Calculated properties

## D03 Mg$_3$La
PET-OMAD-S (machine-learned potential) results
isotropic aggregate V$_P$: 4.129 km s⁻¹
transverse sound velocity v$_t$ of the polycrystalline aggregate: 2.263 km s⁻¹
Debye temperature from elastic wave velocities: 253.6 K

## InSb
RPBE results
remark: doubtful: the k-mesh, or the interpolation on it, may be too coarse
isotropic aggregate V$_P$: 3.240 km s⁻¹
transverse sound velocity v$_t$ of the polycrystalline aggregate: 1.686 km s⁻¹
Debye temperature from elastic wave velocities: 166.7 K
measured: longitudinal speed of sound = 3.7 km/s, transverse speed of sound = 1.91 km/s (293 K), Debye temperature = 202 K

## GaSb
CHGNet 0.3.0 (machine-learned potential) results
isotropic aggregate V$_P$: 2.855 km s⁻¹
transverse sound velocity v$_t$ of the polycrystalline aggregate: 1.003 km s⁻¹
Debye temperature from elastic wave velocities: 109.2 K
measured: longitudinal speed of sound = 4.3 km/s, transverse speed of sound = 2.52 km/s, Debye temperature = 269 K (cubic, 300 K)

## L12 PdPt$_3$
GGA-PBEsol results
isotropic aggregate V$_P$: 4.349 km s⁻¹
transverse sound velocity v$_t$ of the polycrystalline aggregate: 1.930 km s⁻¹
Debye temperature from elastic wave velocities: 263.7 K

## Al$_2$Ga$_4$P$_2$As$_3$Sb (space group Cm, No. 8)
PET-MAD-S 1.6 (machine-learned potential) results
isotropic aggregate V$_P$: 5.220 km s⁻¹
transverse sound velocity v$_t$ of the polycrystalline aggregate: 3.019 km s⁻¹
Debye temperature from elastic wave velocities: 351.1 K

## 3C-SiC
DFT-LDA results
isotropic aggregate V$_P$: 12.18 km s⁻¹
transverse sound velocity v$_t$ of the polycrystalline aggregate: 7.677 km s⁻¹
Debye temperature from elastic wave velocities: 1159 K
measured: longitudinal speed of sound = 11.2 km/s (cubic), Debye temperature = 1200 K (3C, quoted as acoustic-phonon Debye temperature, approximate); SiC (phase not stated): transverse speed of sound = 7.64 km/s (ceramic, density 3.1 g/cm3, acoustic microscopy pulse echo)

## cubic BAs
r²SCAN+D3(BJ) results
isotropic aggregate V$_P$: 7.942 km s⁻¹
transverse sound velocity v$_t$ of the polycrystalline aggregate: 5.151 km s⁻¹
Debye temperature from elastic wave velocities: 705.8 K
measured: Debye temperature = 800 K (zincblende)

## Al3In3P5As (space group P1)
PET-OMAD-S (machine-learned potential) results
isotropic aggregate V$_P$: 5.442 km s⁻¹
transverse sound velocity v$_t$ of the polycrystalline aggregate: 2.934 km s⁻¹
Debye temperature from elastic wave velocities: 342.1 K

## InGa3AlP4As (space group Cm)
PET-OMat-S+D3(BJ) (machine-learned potential) results
isotropic aggregate V$_P$: 5.624 km s⁻¹
transverse sound velocity v$_t$ of the polycrystalline aggregate: 3.183 km s⁻¹
Debye temperature from elastic wave velocities: 378.1 K

## Ga$_5$AlP$_3$N$_3$ (space group Cm, No. 8)
SevenNet-l3i5 (machine-learned potential) results
isotropic aggregate V$_P$: 5.417 km s⁻¹
transverse sound velocity v$_t$ of the polycrystalline aggregate: 2.868 km s⁻¹
Debye temperature from elastic wave velocities: 382.8 K

## Ni (space group Fm-3m)
MACE-MPA-0 (machine-learned potential) results
isotropic aggregate V$_P$: 6.195 km s⁻¹
transverse sound velocity v$_t$ of the polycrystalline aggregate: 3.261 km s⁻¹
Debye temperature from elastic wave velocities: 489.3 K
measured: longitudinal speed of sound = 6040 m/s (298 K), transverse speed of sound = 3 km/s (approximate), Debye temperature = 450 K (calorimetric, low-temperature limit)

## ordered LaMg$_{0.75}$Zn$_{0.25}$ (space group Im$\bar{3}$m, No. 229)
r²SCAN results
isotropic aggregate V$_P$: 3.720 km s⁻¹
transverse sound velocity v$_t$ of the polycrystalline aggregate: 2.154 km s⁻¹
Debye temperature from elastic wave velocities: 228.9 K